Calculated properties

MgLa2SnO6 [R-3], (11-20) surface, 5.7 Å film; optB88-vdW (remark: doubtful: it includes the strain energy of another functional's geometry); surface energy σ: 1.31 J m-2
Ca3Rh8In [Cm]; r²SCAN; lattice parameter along the a axis: 9.128 Å; unit-cell edge length b: 5.270 Å; unit cell dimension c: 9.120 Å
CuNiLaSi2 [P4/nmm, #129], (100) slab, d_slab = 6.1 Å; optPBE-vdW; work function φ: 3.96 eV
Al8PAs5Sb2 [Cm, #8], neutral arsenic vacancy (site 4 of 5), 32-atom simulation cell, with respect to the elemental phases; HSE06 (remark: doubtful: it includes the strain energy of another functional's geometry); defect formation energy: 4.15 eV
SnGe11 [C222, #21], lead-for-tin substitution, 1 out of 4; r²SCAN; electronic density of states near the Fermi level (within about 0.4 eV): 0.033 states/eV per atom
Ni2Co2Pd2Ge3 [Amm2, #38]; SOGGA; net magnetization: 0.05 Bohr magnetons per atom
MnMoV2 [Fm-3m, #225], (110) slab, d_slab = 6.2 Å; r²SCAN (remark: doubtful); work function φ: 4.67 eV
Cu2BaO2 [I41/amd, #141], rhodium-for-copper substitution, 1 out of 12; r2SCAN+D3(BJ); computed largest gap near E_F: 0.543 eV; computed electronic gap between occupied and empty levels: 0.313 eV
WTl2Cl4Br2 [C2/m, #12]; r²SCAN; lattice parameter along the a axis: 12.46 Å; unit-cell edge length b: 6.996 Å; unit cell dimension c: 7.000 Å
ZnAu2Ni [P4mm, #99], (110) slab, d_slab = 6.0 Å; r²SCAN; work function φ: 4.94 eV
VCdO3 [Pnma, #62], (100) slab, d_slab = 7.1 Å; r²SCAN; electron affinity χ: 3.50 eV
RhPt2 [I4/mmm], neutral H interstitial, 27-atom cell, Pt-rich; rev-vdW-DF2 (remark: doubtful: it includes the strain energy of another functional's geometry); defect formation energy: 0.73 eV
B11 TiAu [P4/nmm], W substituting for Au, 1 in 16; r²SCAN; substitution energy: 2.51 eV
ZrGeSSe3 [Cmc21], sheet, 1 layer; rev-vdW-DF2; ionisation energy: 5.28 eV
SnAu5 [R32, #155], vanadium-for-tin substitution, 1 out of 4; LDA (remark: doubtful: the run may have ended in a false, metastable or unconverged electronic or spin state); electronic density of states near the Fermi level (within about 0.4 eV): 0.507 states/eV per atom; total spin magnetic moment of the cell: 0.002 μB; largest atomic spin magnetic moment: 0.001 μB
AlV3Nb2 [P63/mmc, #194]; r²SCAN; lattice parameter along the a axis: 4.912 Å; unit cell dimension c: 8.718 Å; crystallographic density D_x: 6.667 g/cm^3; mean nearest-neighbour distance: 2.593 Å; closest atom–atom distance: 2.388 Å
Cd2Rb2OSe2 [C2/m, #12], (010) slab, d_slab = 8.5 Å; HSE06; computed band-gap energy: 2.38 eV
SnZnAgZr [Pmmm, #47], cadmium-for-tin substitution, 1 out of 8; r²SCAN; electronic density of states near the Fermi level (within about 0.4 eV): 0.377 states/eV per atom
La2RuPd [Fm-3m], (110) surface, 5.0 Å film; mBEEF; work function φ: 2.61 eV
Zr8C3N4 [C2/m, #12], neutral carbon vacancy (site 1 of 2), 30-atom host supercell; r²SCAN; average outward displacement of the defect's nearest neighbors: 0.076 Å; maximum host-atom displacement: 0.089 Å
MnMg2I6 [P-31m, #162]; r2SCAN+rVV10; net magnetization: 0.56 Bohr magnetons per atom
TlHCl2 [P21/m, #11], 2D sheet, layer count 2; LDA; ionisation energy: 6.62 eV
Pd2CoFe [I4/mmm, #139], (100) slab, d_slab = 7.5 Å; EAM (force field); surface energy σ: 1.76 J m-2
Al3Cu3NbTa [P4mm, #99], gold-for-copper substitution (next to 2 Al, 6 Cu, 2 Nb and 2 Ta), 1 out of 12; HSE06; electronic density of states near the Fermi level (within about 0.4 eV): 0.402 states/eV per atom
Zn2PN3 [Cmc21], Ni substituting for P, 25% Ni; r²SCAN; total spin magnetic moment of the cell: 1 μB; largest atomic spin magnetic moment: 0.632 μB
VTa4HfC4 [P2/m, #10], neutral interstitial carbon, 30-atom simulation cell, with respect to the elemental phases; MACE-MPA-0 (machine-learned potential); defect formation energy: -0.20 eV
MnMgSi [P4/nmm, #129]; PBEsol; lattice parameter along the a axis: 3.785 Å; unit cell dimension c: 6.328 Å
HfTi5N5 [P-1]; HSE06; electronic density of states near the Fermi level (within about 0.4 eV): 0.343 states/eV per atom
MgSiPAs [I212121, #24], selenium-for-arsenic substitution, 1 out of 10; vdW-DF-cx; computed largest gap near E_F: 1.336 eV; computed electronic gap between occupied and empty levels: 0.000 eV
SrBa [P-3m1, #164], (10-10) slab, d_slab = 11.0 Å; r2SCAN+SOC; surface energy σ: 0.35 J m-2
Ta6Zn7 [R-3m], Al substituting for Zn (6-fold site), 3.57% Al; r²SCAN; lattice parameter along the a axis: 5.016 Å; unit cell dimension c: 27.34 Å; mean distance between the dopant and its 6 nearest neighbours: 2.551 Å; change in cell volume per atom: 0.116 %
W5V4Nb [P4/mmm, #123], (110) slab, d_slab = 4.4 Å; vdW-DF2; electronic density of states near the Fermi level (within about 0.2 eV): 1.450 states/eV per atom